Calculated properties

Formula & System & Method & Remark & Result \\
\hline
silicon (100)-(2×1) surface with one OH group and one hydrogen atom per dimer and the groups lined up on one side of the row & band of the O-H stretch of OH bonded to Si (2 modes per cell) at the reacting site before the step O-H* + Hf(NEtMe)4 → O-Hf(NEtMe)3* + HNEtMe, supercell cross-section 1.2 nm² & rev-vdW-DF2 & not checked against measurements & infrared intensity (per cell, field normal to the surface) 35 km/mol \\
the aqueous cleavage of the Si-Si bond of SiH2-SiH2 in the ring SiH2(SiH2)5 (a cluster model of amorphous silicon) by water & 3 further explicit waters, in pure water, associative path & r2SCAN-D4/SMD//B3LYP-D4 & this method missed its lab check; the change with temperature is unreliable & log10 of the Eyring rate per bond in s⁻¹ (80 °C, in pure water) -6.3; log10 of the Eyring rate per bond in s⁻¹ (160 °C, in pure water) -4.3 \\
5-layer stack of H-MoTe2 in AbA BcB CaC AbA BcB stacking & stacking written from the bottom layer up, anion sites capitalized & rev-vdW-DF2 with spin-orbit coupling & not checked against measurements & valence band maximum relative to the vacuum above (at K) -4.956 eV; share of the valence band maximum on layer 1 from the bottom 0.00 %; share of the valence band maximum on layer 2 from the bottom 0.00 %; share of the valence band maximum on layer 3 from the bottom 0.00 %; share of the valence band maximum on layer 4 from the bottom 2 %; share of the valence band maximum on layer 5 from the bottom 98 % \\
hydroxylated monoclinic HfO2(-111), with 2.3 terminal OH and 2.3 bridging OH per nm² & reaction (O)2Hf(C5H5)(NMe2)* + H2O → (O)2Hf(C5H5)(OH)* + HNMe2 (co-reactant's ligand exchange; following O-H* + HfCp(NMe2)3 → O-Hf(C5H5)(NMe2)2* + HNMe2 and then O-H* + O-Hf(C5H5)(NMe2)2* → (O)2Hf(C5H5)(NMe2)* + HNMe2; the grafted Hf is bonded to three O of the surface), 1.31 nm² cell & r2SCAN+rVV10 & - & length of the new Hf-O bond in the product 2.05 Å; length of the new H-O bond in the product 0.96 Å \\